formula	space group	system	method	result
Nb5Sb4	I4/m, #87	-	r2SCAN	E_form -0.37 eV per atom
Sr2ZnSi2O7	P-421m	(201) surface	r2SCAN	surface energy γ 1.19 J/m²
Th2ZrIr3Sn3	Amm2	-	PBEsol	E_form -0.81 eV per atom
HfTe2	P6_3mc, #186	-	r²SCAN+rVV10	E_form -0.97 eV per atom